DFT results

| crystal | system | functional | remark | result |
|---|---|---|---|---|
| TiN(111), with a full layer of O in the places of the next N, and H on one O in three, carrying the product of O-H* + Mo(MeCp)(CO)2(NO) → O-Mo(CO)2(NO)* + MeCpH | reaction Mo(CO)2(NO)* + H2 → Mo(CO)(NO)(H2)* + CO, cell footprint 0.93 nm², gas pressure set to 10 Pa | transition-state theory on rev-vdW-DF2//r2SCAN+rVV10 | not checked against measurements; a higher saddle may lie on the way | Arrhenius activation energy of the reaction from the adsorbed state at 250 °C 1.60 eV; log k (base 10, k in s⁻¹) for the surface reaction from the adsorbed state at 250 °C -4.8; log10 of the backward rate constant (s⁻¹) at 250 °C 6.6; log10 of the reaction probability per impingement at T = 250 °C -17.5 |
| clean W(110) surface | reaction C2H5S* → C2H5* + S* at a full inhibitor layer of diethyl disulfide (bound by Et2S2 → 2 C2H5S*; 2.7 per nm²), 1.48 nm² supercell | transition-state theory on rev-vdW-DF2//r2SCAN+rVV10 | r2SCAN+rVV10 missed its lab check on layers' densities and losses; the loss may only thin the layer; the product can fall back, so it assumes a further step that takes 1 s; the products may lie far above their lowest places; with estimated vibrations | log10(r_net / s⁻¹) per site at 150 °C, competing reactions neglected 9.2; log10(r_net / s⁻¹) per site at 250 °C, competing reactions neglected 7.4; log10(r_net / s⁻¹) per site at 350 °C, competing reactions neglected 6.2; log10(r_net / s⁻¹) per site at 450 °C, competing reactions neglected 5.2 |
| a-SiO2 with a surface OH coverage of 4.1 per nm² | reaction O-H* + HfCl4 → O-HfCl3* + HCl at a full inhibitor layer of phenol (bound by phenol + OH* → C6H5O* + H2O; 4.1 per nm²), less one molecule per cell,, cell footprint 1.45 nm², gas pressure set to 10 Pa | transition-state theory on optB88-vdW//r2SCAN+rVV10 | not checked against measurements; one patch of a glass that a learned potential made; the slab has a lower form; with estimated vibrations | log10(r_net / s⁻¹) per site at 150 °C, competing reactions neglected -8.1; log10(r_net / s⁻¹) per site at 250 °C, competing reactions neglected -6.8; log10(r_net / s⁻¹) per site at 350 °C, competing reactions neglected -5.9 |
| surface-hydroxylated (-111)-oriented monoclinic HfO2 carrying 2.3 terminally bound and 2.3 bridged OH per nm² | reaction O-H* + MoF6 → O-MoF5* + HF (with that O pulled off the surface), 1.31 nm² supercell | r2SCAN+rVV10 | this method missed its lab check on barriers; a lower path may exist; includes a rearrangement of the surface; the adsorbed and transition states count from slightly different forms of the surface; the adsorbed molecule has a nearly broken bond | energy barrier with respect to the adsorbed state 0.74 eV |
| clean Cu(110) surface | reaction MoCl5 → MoCl4* + Cl* at a full inhibitor layer of butanethiol (bound by BuSH → C4H9S* + ½ H2; 5.6 per nm²), less one molecule per cell,, cell footprint 1.08 nm², gas pressure set to 10 Pa | transition-state theory on optB88-vdW//r2SCAN+rVV10 | not checked against measurements; from a constrained structure, not a true saddle; the inhibitors move aside, over an unknown barrier; the top may be a constrained point on the way into the layer; with estimated vibrations | log10 of the backward rate constant (s⁻¹) at 400 °C 2.6; log10 of the reaction probability per impingement at T = 400 °C -0.3 |
| clean Ru(10-10) surface | tetrakis(dimethylamido)hafnium adsorbed on a full inhibitor layer of aniline (bound by aniline → C6H6N* + ½ H2; 3.3 per nm²), less one molecule per cell,, 0.92 nm² supercell | optB88-vdW//r2SCAN+rVV10 | not checked against measurements; crowded by its periodic images; its electronic state is in doubt; r2SCAN+rVV10's magnetism here may be an artefact | E_ads of the molecule (negative = bound) -1.44 eV |
| a-Al2O3 with a surface OH coverage of 7.2 per nm² | reaction O-[C3H9Si]* + InCp → O-In* + [C3H9Si]C5H5 (InCp = (cyclopentadienyl)indium) at a full inhibitor layer of (dimethylamino)trimethylsilane (bound by SiMe3(NMe2) + H* → SiC3H9* + C2H7N; 2.7 per nm²), less one molecule per cell,, 1.11 nm² supercell | r2SCAN+rVV10 | one patch of a glass that a learned potential made; the slab has a lower form | Bader atomic charge of the O atom taking part in the reaction, at the transition state -1.53 e; Bader atomic charge of the Si atom taking part in the reaction, at the transition state 2.91 e; Bader atomic charge of the In atom taking part in the reaction, at the transition state 0.71 e; Bader atomic charge of the C atom taking part in the reaction, at the transition state -0.54 e |
| clean Mo(110) surface | reaction C4H10N* + H2 → BuNH2 + H* at a full inhibitor layer of butylamine (bound by BuNH2 → C4H10N* + ½ H2; 5.9 per nm²), cell footprint 1.54 nm², gas pressure set to 10 Pa | transition-state theory on r2SCAN+rVV10 | this method missed its lab check on layers' densities and losses; a barrierless path may exist; a higher saddle may lie on the way | log10 of the backward rate constant (s⁻¹) at 250 °C 9.0; log10 of the reaction probability per impingement at T = 250 °C -5.8 |